DFT results

a Si vacancy near the interface of SiO2 on 4H-SiC(1-100), 3.7 Å into the 4H-SiC from interface 1, at a site bonded to 4 C by HISS (remark: one site in one model; the same calculation in HSE06 missed its lab check) => effective electron correlation energy, U_eff, of the defect in charge state -2 0.53 eV, effective electron correlation energy, U_eff, of the defect in charge state -3 0.52 eV